Simulation summary

Sr2DyMoO6 (space group P21/c)
functional: r²SCAN+U shifted to the HSE06 gap
remark: 4f levels left out
computed onset above band gap: 0.58 eV
onset of direct absorption at 10 per μm: 1.89 eV
direct absorption at 589 nm: 8.0 per μm
efficiency of an ideal solar cell 0.5 μm thick by direct absorption: 11.3 %

Sn2AsP (space group R3m)
functional: HSE
computed band gap: 0.99 eV